Calculated properties

When the gas-phase dissociation Mo(CO)4(SMe2) → Mo(CO)4 + Me2S is calculated with B2GP-PLYP-D3(BJ)//ωB97X-D3(BJ) (remark: not checked against measurements), the BDE(0 K) is 1.62 eV.
We ran PBE0-D3(BJ)//ωB97X-D3(BJ) on the gas-phase dissociation ZrCp(NMe2)3 → Zr(NMe2)3 + Cp (remark: not checked against measurements) and found that its BDE(0 K) is 4.01 eV.
When the gas-phase dissociation ZnMe(NC4H8) → Zn(NC4H8) + CH3 (ligand: pyrrolidino) is calculated with B2GP-PLYP-D3(BJ)//ωB97X-D3(BJ) (remark: not checked against measurements), the BDE(0 K) is 3.15 eV.
We ran B2GP-PLYP-D3(BJ)//ωB97X-D3(BJ) on the gas-phase dissociation TeOF4 → TeF4 + O (remark: not checked against measurements) and found that its BDE(0 K) is 1.68 eV.
When gas-phase Al(OH)2 fragmentation yielding Al(OH) and OH is calculated with B2GP-PLYP-D3(BJ)//ωB97X-D3(BJ) (remark: not checked against measurements), the BDE(0 K) is 3.39 eV.
We ran B2GP-PLYP-D3(BJ)//ωB97X-D3(BJ) on the gas-phase dissociation SbH2Cl → SbH2 + Cl (remark: not checked against measurements) and found that its BDE(0 K) is 3.16 eV.
When the gas-phase dissociation InMe(NMe3) → InMe + NMe3 is calculated with r²SCAN-D4//ωB97X-D3(BJ) (remark: not checked against measurements), the BDE(0 K) is 0.51 eV.
We ran PBE0-D3(BJ)//ωB97X-D3(BJ) on the gas-phase dissociation BF2Br → BFBr + F (remark: not checked against measurements) and found that its BDE(0 K) is 6.99 eV.
When the gas-phase dissociation SiPh → Si + Ph is calculated with r²SCAN-D4//ωB97X-D3(BJ) (remark: not checked against measurements), the BDE(0 K) is 3.38 eV.
We ran PBE0-D3(BJ)//ωB97X-D3(BJ) on the gas-phase dissociation Ru(allyl)I(CO)3 → Ru(allyl)(CO)3 + I (remark: not checked against measurements) and found that its BDE(0 K) is 2.44 eV.
We ran PBE0-D3(BJ)//ωB97X-D3(BJ) on the gas-phase dissociation GaMe2(tBu) → GaMe(tBu) + CH3 (remark: not checked against measurements) and found that its BDE(0 K) is 3.07 eV.
We ran ωB97M-V//ωB97X-D3(BJ) on the gas-phase dissociation Mg(NMe2)(OH) → Mg(OH) + NMe2 (remark: not checked against measurements) and found that its BDE(0 K) is 2.90 eV.
We ran PBE0-D3(BJ)//ωB97X-D3(BJ) on the gas-phase dissociation C2F → C2 + F (parent molecule: fluoroethynyl radical) (remark: not checked against measurements) and found that its BDE(0 K) is 5.00 eV.
When the gas-phase dissociation SiMe3(OEt) → SiMe2(OEt) + CH3 is calculated with B2GP-PLYP-D3(BJ)//ωB97X-D3(BJ) (remark: not checked against measurements), the BDE(0 K) is 3.89 eV.
We ran ωB97M-V//ωB97X-D3(BJ) on gas-phase TaCl5(AsH3) fragmenting into TaCl4(AsH3) and atomic chlorine (remark: not checked against measurements) and found that its BDE(0 K) is 3.55 eV.
When the gas-phase dissociation GaMe2Br → GaMe2 + Br is calculated with PBE0-D3(BJ)//ωB97X-D3(BJ) (remark: not checked against measurements), the BDE(0 K) is 4.10 eV.
When the gas-phase dissociation Cu(CNMe) → Cu + CNMe (CNMe: methyl isocyanide) is calculated with ωB97M-V//ωB97X-D3(BJ) (remark: not checked against measurements), the BDE(0 K) is 0.66 eV.
When the gas-phase atomization of NI to N + I is calculated with ωB97M-V//ωB97X-D3(BJ) (remark: not checked against measurements), the BDE(0 K) is 1.55 eV.
We ran PBE0-D3(BJ)//ωB97X-D3(BJ) on the gas-phase dissociation AlMe2Br → AlMeBr + CH3 (remark: not checked against measurements) and found that its BDE(0 K) is 3.37 eV.
When the gas-phase dissociation AlCl2(NMe2) → AlCl2 + NMe2 is calculated with CCSD(T)//ωB97X-D3(BJ) (remark: not checked against measurements), the BDE(0 K) is 4.08 eV.
When gas-phase CF3I fragmenting into CF3 and atomic iodine is calculated with PBE0-D3(BJ)//ωB97X-D3(BJ) (remark: not checked against measurements), the BDE(0 K) is 2.22 eV.
When gas-phase TaCl2Br2 fragmenting into TaCl2Br and atomic bromine is calculated with r²SCAN-D4//ωB97X-D3(BJ) (remark: not checked against measurements; a ground state's spin is unsure), the BDE(0 K) is 3.91 eV.
We ran ωB97M-V//ωB97X-D3(BJ) on the gas-phase dissociation SnMe(OH) → SnMe + OH (remark: not checked against measurements) and found that its BDE(0 K) is 3.91 eV.
When CF3CF=CH2 → CF3CCH2 + F (gas phase) (parent molecule: 2,3,3,3-tetrafluoropropene) is calculated with B2GP-PLYP-D3(BJ)//ωB97X-D3(BJ) (remark: not checked against measurements), the BDE(0 K) is 5.22 eV.